We ran SevenNet-l3i5 (machine-learned potential) on CdSn5TeS5 (Cm) (remark: doubtful: the cell and its end members may not have kept one structure) and found that its enthalpy of mixing ΔH_mix from the C2/m end members CdSn5Te6 and CdSn5S6 is 5.871 meV/atom.